Simulation summary

PET-OMAD-S (machine-learned potential) gives Ga2AlSbAs2 (I-4m2) a compression modulus of 58 GPa.
PBE+D3(BJ) gives LuLaTe6 (Amm2) (ε_[100] = -2.4%, uniaxial) a N(E) within ~0.2 eV of EF of 0.242 states/eV per atom, an energy difference ΔE with respect to the unstrained lattice of 2.451 meV atom⁻¹ and a uniaxial stress (tension positive) of -1.288 GPa.
WC gives a 2D form of FeBi2Se4 (strained +6% along both in-plane axes) a N(E) within ~0.2 eV of EF of 0.610 states/eV per atom, a spin polarization near the Fermi level of -91.26 % and a highest spin moment of any atom of 3.321 μB.
PBE+D3(BJ) gives ordered W0.5Mo0.5SSe (Cm) (-0.75% isotropic strain within the (100) plane) a volume of 18 Å^3/atom.